Calculated properties

formula; space group; theory; ΔH_f [eV/atom]
Nb6PdGa; Pm-3; r2SCAN meta-GGA; -0.20